Simulation summary

Task: estimate the r²SCAN result for V(Ga)^× in GaFeMn2 (Fm-3m) (vs. pure elements, 32 atoms/cell) (remark: doubtful).
Answer: defect formation energy 3.27 eV

Q: What does GGA-PBEsol give for Pd(Cu)^× (next to 4 Cu and 8 Pt) in Cu3PdPt2 (P4/mmm) (vs. pure elements, 54 atoms/cell)?
A: The defect formation energy is 0.30 eV.

Q: What does HSE give for H(i)^× in W2Ta3 (I4/mmm) (W-rich environment, 25 atoms per supercell) (remark: doubtful: it includes the strain energy of another functional's geometry)?
A: The defect formation energy is -0.53 eV.

Task: estimate the r²SCAN result for a neutral Ta vacancy in Fr2TlTaO4 (Imm2) (32-atom cell, from the pure elements).
Answer: defect formation energy 16.48 eV

Task: estimate the MS1 result for V(H)^× in BaHAt (P4/nmm) (vs. pure elements, 24 atoms/cell).
Answer: defect formation energy 1.17 eV

Q: What does rMS-RPBEl give for Cu(Pt)^× in AlCu2Pt (P4/mmm) (vs. pure elements, 32 atoms/cell) (remark: doubtful: it includes the strain energy of another functional's geometry)?
A: The defect formation energy is 1.38 eV.

Q: What does HSE06+D3(BJ) give for a neutral Hf vacancy (site 3 of 3) in Hf3Sn2Se5Te5 (P1) (30-atom cell, from the pure elements) (remark: doubtful: it includes the strain energy of another functional's geometry)?
A: The defect formation energy is 5.39 eV.

Q: What does r²SCAN give for V(Ir)^× in Al4CuIrRu2 (P4/mmm) (vs. pure elements, 32 atoms/cell)?
A: The defect formation energy is 2.12 eV.

Q: What does BLYP give for a neutral Li vacancy in RbLi2F3 (I4/mmm) (30-atom cell, from the pure elements)?
A: The defect formation energy is 6.32 eV.

Task: estimate the LDA result for Ni(Zr)^× in NiZr2AsP (P6_3/mmc) (vs. pure elements, 30 atoms/cell) (remark: doubtful: it includes the strain energy of another functional's geometry).
Answer: defect formation energy 3.35 eV

Task: estimate the PBEsol+D3(BJ) result for a neutral Cu interstitial in LaSe2 (C2/m) (24-atom cell, Se-rich) (remark: doubtful: it includes the strain energy of another functional's geometry).
Answer: defect formation energy 1.73 eV

Task: estimate the revTPSS result for Vac(Ca)^× in VCaB4 (P6/mmm) (vs. pure elements, 24 atoms/cell) (remark: doubtful: it includes the strain energy of another functional's geometry).
Answer: defect formation energy 1.45 eV

Q: What does r²SCAN give for V(Al)^× (next to 4 As) in Al2Ga2PAs3 (Amm2) (vs. pure elements, 32 atoms/cell)?
A: The defect formation energy is 4.29 eV.

Q: What does HSE give for a neutral Nb-on-Al antisite (next to 8 Al, 1 Nb, 1 Ti and 2 W) in TiNb2WAl12 (Cmm2) (48-atom cell, from the pure elements) (remark: doubtful: it includes the strain energy of another functional's geometry)?
A: The defect formation energy is 1.05 eV.

Q: What does HSE give for Sc(Ir)^× (site 1 of 3) in Ir4ScSr2Ge3 (P-4m2) (vs. pure elements, 30 atoms/cell) (remark: doubtful: it includes the strain energy of another functional's geometry)?
A: The defect formation energy is 0.84 eV.

Q: What does LDA give for a neutral C interstitial in CoNi2Sb (P4/mmm) (32-atom cell, from the pure elements) (remark: doubtful: it includes the strain energy of another functional's geometry)?
A: The defect formation energy is -0.06 eV.

Q: What does r²SCAN give for V(Zn)^× (11-fold site) in Zn4AuIr2 (Cmmm) (vs. pure elements, 28 atoms/cell)?
A: The defect formation energy is 2.26 eV.

Q: What does MACE-MPA-0 (machine-learned potential) give for V(Ta)^× in CoRuTa (P6_3/mmc) (vs. pure elements, 36 atoms/cell)?
A: The defect formation energy is 2.82 eV.

Task: estimate the optB88-vdW result for N(i)^× in AgAu2Ba8P (P2/m) (vs. pure elements, 24 atoms/cell) (remark: doubtful: it includes the strain energy of another functional's geometry).
Answer: defect formation energy -0.81 eV

Q: What does GGA-PBEsol give for H(i)^× in Al2Co2Ti (I4/mmm) (vs. pure elements, 25 atoms/cell)?
A: The defect formation energy is -0.26 eV.

Task: estimate the r²SCAN result for B(Al)^× (site 1 of 2) in Al2GaB3N6 (Pm) (vs. pure elements, 24 atoms/cell).
Answer: defect formation energy 1.17 eV

Task: estimate the mBEEF result for a neutral N interstitial in Sc4GeSe3 (I4/mmm) (32-atom cell, from the pure elements) (remark: doubtful: it includes the strain energy of another functional's geometry).
Answer: defect formation energy 0.02 eV

Task: estimate the r²SCAN result for F(i)^× in FeCa6N5 (P6_3/mcm) (vs. pure elements, 24 atoms/cell).
Answer: defect formation energy -4.48 eV

Task: estimate the GGA-PBEsol result for Mn(Si)^× in CoMnCrSi (F-43m) (vs. pure elements, 32 atoms/cell) (remark: doubtful).
Answer: defect formation energy 1.75 eV

Task: estimate the r²SCAN result for Si(Ni)^× (4-fold site) in Ni2LaSi2 (P4/nmm) (vs. pure elements, 30 atoms/cell).
Answer: defect formation energy 0.15 eV

Task: estimate the r²SCAN+rVV10 result for V(Co)^× in Co4IrNb (F-43m) (vs. pure elements, 24 atoms/cell) (remark: doubtful: it includes the strain energy of another functional's geometry).
Answer: defect formation energy 1.50 eV

Task: estimate the AM05 result for a neutral Ge vacancy in Sr4GeSeI2 (P2/m) (32-atom cell, from the pure elements) (remark: doubtful: it includes the strain energy of another functional's geometry).
Answer: defect formation energy 3.43 eV

Task: estimate the r²SCAN+SOC result for V(Pd)^× (site 3 of 3) in AgAu2Pd5 (Pbam) (vs. pure elements, 32 atoms/cell) (remark: doubtful: it includes the strain energy of another functional's geometry).
Answer: defect formation energy 1.17 eV

Task: estimate the WC result for N(Zn)^× in ZnV2N (P6_3/mmc) (vs. pure elements, 32 atoms/cell) (remark: doubtful: it includes the strain energy of another functional's geometry).
Answer: defect formation energy 1.05 eV

Task: estimate the r²SCAN+D3(BJ)-ATM result for V(Zr)^× (next to 3 C and 3 N) in Zr3Hf3C4N2 (P-3m1) (vs. pure elements, 36 atoms/cell).
Answer: defect formation energy 6.69 eV

Task: estimate the MS1 result for a neutral Sn-on-Pt antisite in TaSn2Pt2Se10 (P-3m1) (45-atom cell, from the pure elements) (remark: doubtful: it includes the strain energy of another functional's geometry).
Answer: defect formation energy 0.20 eV

Task: estimate the TM result for V(Ta)^× in CoRuTaMg (F-43m) (vs. pure elements, 32 atoms/cell) (remark: doubtful: it includes the strain energy of another functional's geometry).
Answer: defect formation energy 4.98 eV